DFT results

| crystal | symmetry | system | theory | result |
|---|---|---|---|---|
| Ni4V2Ge5 | Ibam | on the lattice of Ti4V2Ge5 | r²SCAN | density of states within about 0.4 eV of the Fermi level 0.709 states/eV per atom |
| CuInSbTe4 | Imma | - | LDA+U | density of states within about 0.4 eV of the Fermi level 0.587 states/eV per atom |
| AgCuSnTe3 | P21/m | - | HSE06 | density of states within about 0.4 eV of the Fermi level 0.347 states/eV per atom |
| TiW | Cmmm | - | r²SCAN | density of states within about 0.4 eV of the Fermi level 1.210 states/eV per atom; energy relative to the Fd-3m order 27.25 meV/atom |
| Sb4MnSe8 | R-3m | - | rev-vdW-DF2 | density of states within about 0.4 eV of the Fermi level 0.401 states/eV per atom; spin polarisation near the Fermi level 12.04 %; largest spin moment on one atom 3.665 μB |
| Ru4Co2NiAl7 | C2/m | - | MS-B86bl | density of states within about 0.4 eV of the Fermi level 0.345 states/eV per atom |
| HfMoZr4N6 | Pm | -1.2% uniaxial strain along [001] | HSE06 | density of states within about 0.4 eV of the Fermi level 0.251 states/eV per atom |
| NiPdZn10 | Imm2 | uniaxially strained by +1.5% along [010] | GGA-PBEsol | density of states within about 0.4 eV of the Fermi level 0.285 states/eV per atom; energy relative to the unstrained cell 1.394 meV/atom; uniaxial stress, positive in tension 2.150 GPa |
| Ti2AsPSe8 | C2/m | (001) biaxial strain, ε = -3.6% | r2SCAN+D3(BJ) | density of states within about 0.4 eV of the Fermi level 0.316 states/eV per atom; energy relative to the unstrained cell 15.96 meV/atom; mean in-plane stress, positive in tension -3.512 GPa |
| Cu6GeO8 | Fm-3m | P = 6 GPa | rMS-RPBEl | density of states within about 0.4 eV of the Fermi level 0.424 states/eV per atom |
| Hf4Nb3C6 | R-3m | - | r²SCAN | density of states within about 0.4 eV of the Fermi level 0.377 states/eV per atom |
| V4SiSe8 | F-43m | - | r²SCAN | density of states within about 0.4 eV of the Fermi level 0.429 states/eV per atom; spin polarisation near the Fermi level 89.00 %; largest spin moment on one atom 1.984 μB |